Cs6KNaS4 in I-42m | r2SCAN (remark: doubtful: the cell and its end members may not have kept one structure) | mixing energy relative to Cs<sub>3</sub>KS<sub>2</sub> and Cs<sub>3</sub>NaS<sub>2</sub> in the P-4m2 structure -2.028 meV atom⁻¹